First-principles data

[DFT (PBEsol)] AgAl₅Cu₂NiRu in Cm: energy of formation = -0.30 eV per atom
[SevenNet-l3i5 (machine-learned potential)] FKO₄Se in P1̄: energy of formation = -0.86 eV per atom
[DFT (PBEsol)] In₂Ni₃ in P6₃/mmc: energy of formation = -0.17 eV per atom
[r²SCAN+SOC] Ti4IrRh in P4/mmm (remark: doubtful: it includes the strain energy of another functional's geometry): energy of formation = -0.73 eV per atom
[r²SCAN+SOC] HfSe₈TaTi₂ in Cm, isolated sheet, 1 layer thick (remark: doubtful: it includes the strain energy of another functional's geometry): energy of formation = -1.24 eV per atom
[SOGGA] F₆HgTl in P1̄, isolated sheet, 1 layer thick (remark: doubtful: it includes the strain energy of another functional's geometry): energy of formation = -1.35 eV per atom
[vdW-DF-C09] rocksalt baria in Fm3̄m (remark: doubtful: it includes the strain energy of another functional's geometry): energy of formation = -2.92 eV per atom [observed: formation enthalpy = -548 kJ/mol (298.15 K)]
[SevenNet-0 (machine-learned potential)] Ir₂Se₂Te₄V in Cm: energy of formation = -0.31 eV per atom
[DFT (PBEsol)] Al₃V₄ in I4/mmm: energy of formation = -0.20 eV per atom
[DFT (PBEsol)] ordered BaS₀.₈Te₀.₂ in Immm: energy of formation = -2.02 eV per atom
[SCAN] Al₄As₃InSb₂ in Cm (remark: doubtful: it includes the strain energy of another functional's geometry): energy of formation = -0.38 eV per atom
[r2SCAN meta-GGA] InIrY₂ in P4/mmm: energy of formation = -0.78 eV per atom
[SCAN] Ba3Sb2P in P-62m: energy of formation = -1.16 eV per atom
[r2SCAN meta-GGA] tungsten diboride in R3̄m: energy of formation = -0.34 eV per atom
[MACE-MPA-0 (machine-learned potential)] O₉Te₄ in R3̄ (remark: doubtful: it includes the strain energy of another functional's geometry): energy of formation = -1.14 eV per atom
[OFR2] InFeTa2O8 in Cm (remark: doubtful: it includes the strain energy of another functional's geometry): energy of formation = -2.31 eV per atom